Within PBEsol on rescaled r2SCAN geometries, a fluorine interstitial (F<sub>i</sub>) in Ti<sub>2</sub>AlN (space group P6<sub>3</sub>/mmc, #194) (under 1 bar each of HF and H2, if no compound forms) (remark: not checked against measurements) is found to have a log10 of the fluorine solubility (atoms per host atom) at 100 °C of -9.3, a log10 of the fluorine solubility (atoms per host atom) at 400 °C of -7.3 and a log10 of the fluorine solubility (atoms per host atom) at 800 °C of -6.3. Within r2SCAN+rVV10 on rescaled r2SCAN geometries, a fluorine interstitial (F<sub>i</sub>) in TiB<sub>2</sub> (titanium diboride) (space group P6/mmm, #191) (under 1 bar of F2, if no compound forms) (remark: not checked against measurements) is found to have a log10 of the fluorine solubility (atoms per host atom) at 100 °C of -54.4, a log10 of the fluorine solubility (atoms per host atom) at 400 °C of -32.2 and a log10 of the fluorine solubility (atoms per host atom) at 800 °C of -21.9.